Computed values

Crystal & Space group & Method & Result \\
\hline
L10 MnRh & P4/mmm & r2SCAN & transport spin polarization (negative if minority spins dominate) 0.00 %; lowest Drude plasma frequency in any crystal direction 3.08 eV; intraband plasma frequency maximised over crystal directions 4.73 eV; bulk resistivity times mean free path, ρ0λ 12.1 10⁻¹⁶ Ω m²; (ρλ)_min (best transport axis) 8.9 10⁻¹⁶ Ω m²; worst-axis ρλ product 22.9 10⁻¹⁶ Ω m² \\
orthorhombic C₂ErW & #62 & r2SCAN & transport spin polarization (negative if minority spins dominate) 0.00 %; lowest Drude plasma frequency in any crystal direction 2.59 eV; intraband plasma frequency maximised over crystal directions 3.84 eV; bulk resistivity times mean free path, ρ0λ 21.4 10⁻¹⁶ Ω m²; (ρλ)_min (best transport axis) 17.0 10⁻¹⁶ Ω m²; worst-axis ρλ product 31.4 10⁻¹⁶ Ω m² \\
Ni3Sn-type InTi₃ & - & r2SCAN & transport spin polarization (negative if minority spins dominate) 0.00 %; lowest Drude plasma frequency in any crystal direction 1.86 eV; intraband plasma frequency maximised over crystal directions 2.87 eV; bulk resistivity times mean free path, ρ0λ 23.9 10⁻¹⁶ Ω m²; (ρλ)_min (best transport axis) 15.6 10⁻¹⁶ Ω m²; worst-axis ρλ product 32.5 10⁻¹⁶ Ω m² \\
tetragonal Pd₄Se & #114 & r2SCAN & transport spin polarization (negative if minority spins dominate) 0.00 %; lowest Drude plasma frequency in any crystal direction 2.29 eV; intraband plasma frequency maximised over crystal directions 2.75 eV; bulk resistivity times mean free path, ρ0λ 23.5 10⁻¹⁶ Ω m²; (ρλ)_min (best transport axis) 20.6 10⁻¹⁶ Ω m²; worst-axis ρλ product 32.7 10⁻¹⁶ Ω m² \\
monoclinic In₃Mg₆Tl & #11 & r2SCAN & transport spin polarization (negative if minority spins dominate) 0.00 %; lowest Drude plasma frequency in any crystal direction 5.89 eV; intraband plasma frequency maximised over crystal directions 6.85 eV; bulk resistivity times mean free path, ρ0λ 12.5 10⁻¹⁶ Ω m²; (ρλ)_min (best transport axis) 11.3 10⁻¹⁶ Ω m²; worst-axis ρλ product 14.3 10⁻¹⁶ Ω m² \\
tetragonal IrKSi & #129 & r2SCAN & transport spin polarization (negative if minority spins dominate) 0.00 %; lowest Drude plasma frequency in any crystal direction 0.12 eV; intraband plasma frequency maximised over crystal directions 2.73 eV; bulk resistivity times mean free path, ρ0λ 56.8 10⁻¹⁶ Ω m²; (ρλ)_min (best transport axis) 37.9 10⁻¹⁶ Ω m²; rms Fermi velocity 5.69 10⁵ m/s \\